Calculated properties

We ran r2SCAN+rVV10 on ZrSnS3 (Pnma) and found that its modulus of elasticity in shear is 20.5 GPa, its Young's modulus (Y) is 50.8 GPa, its transverse contraction ratio is 0.24, its calculated density is 4.24 g/cc, its bulk modulus −V(∂P/∂V) is 30.3 GPa and its elastic anisotropy (universal index) is 1.3. In experiments on it, the density is 4.302 g/cm³ (orthorhombic, calculated from X-ray cell).

When Y6SbS5 (C2/m) is calculated with r2SCAN meta-GGA, the avg. Bader charge (Y) is 1.73 e, the avg. Bader charge (Sb) is -1.83 e and the avg. Bader charge (S) is -1.71 e.